formation of NH2* and HBr* from NH3* and Br* on the nitrogen-terminated (10-11) facet of ε-TaN / harmonic transition-state theory on r2SCAN+rVV10//rev-vdW-DF2 (remark: the same calculation in rev-vdW-DF2 missed its lab check on barriers; probably too high; only an estimate, as no saddle converged) / log10 of the forward rate constant in s⁻¹ (200 °C, per site at unit coverages): -7.4 / log10 of the forward rate constant in s⁻¹ (300 °C, per site at unit coverages): -3.6 / log10 of the forward rate constant in s⁻¹ (400 °C, per site at unit coverages): -0.9 / log10 of the backward rate constant in s⁻¹ (300 °C, per site at unit coverages): 9.9
SiH2_ads → SiH_ads + H_ads on silicon-terminated TiSi2(111) with the C54 structure / harmonic transition-state theory on rev-vdW-DF2 (remark: this method missed its lab check on barriers; the surface itself rearranges) / log10 of the forward rate constant in s⁻¹ (200 °C): 9.2 / log10 of the forward rate constant in s⁻¹ (300 °C): 9.7 / log10 of the forward rate constant in s⁻¹ (400 °C): 10.2 / log10 of the backward rate constant in s⁻¹ (300 °C, per site at unit coverages): 9.2
the reaction CH2CHC* → CHCHC* + H* on Al/Sc-terminated Al3Sc(111) / harmonic transition-state theory on RPBE//rev-vdW-DF2 / log10 of the forward rate constant in s⁻¹ (200 °C): 7.2 / log10 of the forward rate constant in s⁻¹ (300 °C): 8.1 / log10 of the forward rate constant in s⁻¹ (400 °C): 8.8 / log10 of the backward rate constant in s⁻¹ (300 °C, per site at unit coverages): 6.7
scission of SiCl2N(CH3)2* into SiClN(CH3)2* and Cl* on the (011) face of IrSi terminated by Si (axes b < a < c) / harmonic transition-state theory on r2SCAN+rVV10//rev-vdW-DF2 (remark: the same calculation in rev-vdW-DF2 missed its lab check on barriers) / log10 of the forward rate constant in s⁻¹ (200 °C): 9.5 / log10 of the forward rate constant in s⁻¹ (300 °C): 10.1 / log10 of the forward rate constant in s⁻¹ (400 °C): 10.5 / log10 of the backward rate constant in s⁻¹ (300 °C, per site at unit coverages): 4.9
reaction CH2NH2* → CH2* + NH2* on Mo/Si-terminated tetragonal MoSi2(110) / harmonic transition-state theory on RPBE//rev-vdW-DF2 / log10 of the forward rate constant in s⁻¹ (200 °C): 1.7 / log10 of the forward rate constant in s⁻¹ (300 °C): 3.8 / log10 of the forward rate constant in s⁻¹ (400 °C): 5.3 / log10 of the backward rate constant in s⁻¹ (300 °C, per site at unit coverages): -1.5
the reaction CH3C(CH2)O* + O* → CH3C(CH)O* + OH* on Ru(0001) / harmonic transition-state theory on r2SCAN+rVV10//rev-vdW-DF2 (remark: the same calculation in rev-vdW-DF2 missed its lab check on barriers) / log10 of the forward rate constant in s⁻¹ (200 °C, per site at unit coverages): 0.1 / log10 of the forward rate constant in s⁻¹ (300 °C, per site at unit coverages): 2.6 / log10 of the forward rate constant in s⁻¹ (400 °C, per site at unit coverages): 4.3 / log10 of the backward rate constant in s⁻¹ (300 °C, per site at unit coverages): 5.4
elementary step Co(CO)3(NO)* + * → Co(CO)3* + NO* on Co(0001) / harmonic transition-state theory on r2SCAN+rVV10//rev-vdW-DF2 (remark: the same calculation in rev-vdW-DF2 missed its lab check on barriers; a ligand is bound by another atom than usual; it probably has a faster way to split) / log10 of the forward rate constant in s⁻¹ (200 °C): 11.3 / log10 of the forward rate constant in s⁻¹ (300 °C): 11.7 / log10 of the forward rate constant in s⁻¹ (400 °C): 12.0 / log10 of the backward rate constant in s⁻¹ (300 °C, per site at unit coverages): 7.8
reaction Mo((CH3)3CN)2(C2H5)Cl* → Mo((CH3)3CN)2Cl* + C2H5* on Mo(110) / harmonic transition-state theory on RPBE//rev-vdW-DF2 (remark: a bond is so stretched that an adsorbate may be little more than its pieces; an earlier saddle may be higher) / log10 of the forward rate constant in s⁻¹ (200 °C): 9.6 / log10 of the forward rate constant in s⁻¹ (300 °C): 10.1 / log10 of the forward rate constant in s⁻¹ (400 °C): 10.4
dissociation of adsorbed CH3F into adsorbed CH3 and F on the Co/Si-terminated CoSi(100) surface / harmonic transition-state theory on optB88-vdW//rev-vdW-DF2 (remark: the same calculation in rev-vdW-DF2 missed its lab check on barriers) / log10 of the forward rate constant in s⁻¹ (200 °C): 2.2 / log10 of the forward rate constant in s⁻¹ (300 °C): 3.8 / log10 of the forward rate constant in s⁻¹ (400 °C): 4.9 / log10 of the backward rate constant in s⁻¹ (300 °C, per site at unit coverages): -10.5 / log10 of the reaction probability per collision from the gas (300 °C): -7.9
the reaction TiNCl3* → TiNCl2* + Cl* on N/Ti-terminated TiN(100) / harmonic transition-state theory on optB88-vdW//rev-vdW-DF2 (remark: the same calculation in rev-vdW-DF2 missed its lab check on barriers) / log10 of the forward rate constant in s⁻¹ (200 °C): 6.0 / log10 of the forward rate constant in s⁻¹ (300 °C): 7.2 / log10 of the forward rate constant in s⁻¹ (400 °C): 8.0 / log10 of the backward rate constant in s⁻¹ (300 °C, per site at unit coverages): 8.9
reaction between adsorbed NH3 and one chlorine adatom giving surface-bound NH2 and HCl on the Si-terminated (011) face of MnP-structured RhSi (axes chosen so that b < a < c) / harmonic transition-state theory on optB88-vdW//rev-vdW-DF2 (remark: the same calculation in rev-vdW-DF2 missed its lab check on barriers; a lower minimum lies just before the saddle) / log10 of the forward rate constant in s⁻¹ (200 °C, per site at unit coverages): 2.0 / log10 of the forward rate constant in s⁻¹ (300 °C, per site at unit coverages): 4.1 / log10 of the forward rate constant in s⁻¹ (400 °C, per site at unit coverages): 5.6
reaction cyclo[CH2CH2CH2CH2CH2CH]* → cyclo[CH2CH2CH2CH2CHCH]* + H* on Al-terminated RuAl(100) / harmonic transition-state theory on RPBE//rev-vdW-DF2 / log10 of the forward rate constant in s⁻¹ (200 °C): 1.3 / log10 of the forward rate constant in s⁻¹ (300 °C): 3.4 / log10 of the forward rate constant in s⁻¹ (400 °C): 4.9 / log10 of the backward rate constant in s⁻¹ (300 °C, per site at unit coverages): 8.2
PFO* dissociation to PO* + F* at the (111) surface of rhodium / harmonic transition-state theory on rev-vdW-DF2 (remark: this method missed its lab check on barriers) / log10 of the forward rate constant in s⁻¹ (200 °C): 4.3 / log10 of the forward rate constant in s⁻¹ (300 °C): 5.9 / log10 of the forward rate constant in s⁻¹ (400 °C): 7.0 / log10 of the backward rate constant in s⁻¹ (300 °C, per site at unit coverages): 8.4
WOCl* dissociation to WCl* + O* at the (110) surface of tungsten / harmonic transition-state theory on rev-vdW-DF2 (remark: this method missed its lab check on barriers) / log10 of the forward rate constant in s⁻¹ (200 °C): 2.8 / log10 of the forward rate constant in s⁻¹ (300 °C): 4.7 / log10 of the forward rate constant in s⁻¹ (400 °C): 6.0 / log10 of the backward rate constant in s⁻¹ (300 °C, per site at unit coverages): 4.6
elementary step *Al(acac)I → *AlI + *acac over Al/Rh-terminated RhAl(110), acac: acetylacetonate / harmonic transition-state theory on RPBE//rev-vdW-DF2 (remark: a pose with a barely broken bond is lower) / log10 of the forward rate constant in s⁻¹ (200 °C): -5.8 / log10 of the forward rate constant in s⁻¹ (300 °C): -2.4 / log10 of the forward rate constant in s⁻¹ (400 °C): -0.1
reaction Ir(EtCp)(chd)* → Ir(cyclo[CH2CHCHCHCHCH])(EtCp)* + H* on Ir(211), chd: 1,3-cyclohexadiene / harmonic transition-state theory on RPBE//rev-vdW-DF2 (remark: DFT didn't follow the whole path) / log10 of the forward rate constant in s⁻¹ (200 °C): 11.5 / log10 of the forward rate constant in s⁻¹ (300 °C): 11.7 / log10 of the forward rate constant in s⁻¹ (400 °C): 11.8 / log10 of the backward rate constant in s⁻¹ (300 °C, per site at unit coverages): 0.3 / log10 of the reaction probability per collision from the gas (300 °C): 0.0
dissociation of adsorbed Ni(NO) into Ni* and NO* on Ni(111) / harmonic transition-state theory on optB88-vdW//rev-vdW-DF2 (remark: the same calculation in rev-vdW-DF2 missed its lab check on barriers; a ligand is bound by another atom than usual) / log10 of the forward rate constant in s⁻¹ (200 °C): 11.0 / log10 of the forward rate constant in s⁻¹ (300 °C): 11.3 / log10 of the forward rate constant in s⁻¹ (400 °C): 11.6
Mo(NH2)Cl* → Mo(NH)Cl* + H* on the Mo/N-terminated β-Mo2N(001) surface / harmonic transition-state theory on RPBE//rev-vdW-DF2 (remark: the program warned about an electronic state) / log10 of the forward rate constant in s⁻¹ (200 °C): 1.8 / log10 of the forward rate constant in s⁻¹ (300 °C): 3.8 / log10 of the forward rate constant in s⁻¹ (400 °C): 5.3
the reaction cyclo[C(CH2CH3)(SiH3)CHCHCHCH]* → cyclo[C(CH2CH3)(SiH2)CHCHCHCH]* + H* on Si-terminated NiSi2(111) / harmonic transition-state theory on r2SCAN+rVV10//rev-vdW-DF2 (remark: the same calculation in rev-vdW-DF2 missed its lab check on barriers) / log10 of the forward rate constant in s⁻¹ (200 °C): 2.7 / log10 of the forward rate constant in s⁻¹ (300 °C): 4.8 / log10 of the forward rate constant in s⁻¹ (400 °C): 6.2 / log10 of the backward rate constant in s⁻¹ (300 °C, per site at unit coverages): -3.0 / log10 of the reaction probability per collision from the gas (300 °C): -5.7